crystal	symmetry	functional	remark	ΔH_mix relative to CaPb2Br6 (C2/m) and CaPb2Cl6 (C2/m) [meV/atom]
CaPb2Br2Cl4	Cm	r2SCAN50	doubtful: it includes the strain energy of another functional's geometry	-0.163